r2SCAN+U predicts that elpasolite Cs₂LiCeBr₆ has a nearest neighbours (Li–Br) of 2.74 Å, a nearest neighbours (Ce–Br) of 2.89 Å and a nearest neighbours (Cs–Br) of 3.99 Å.
r2SCAN gives Ag1 Au1 Cu2 (Fm3̄m, #225) a mean Bader basin volume (Cu) of 11.5 Å³, a mean Bader basin volume (Ag) of 15.7 Å³ and a mean Bader basin volume (Au) of 19.1 Å³.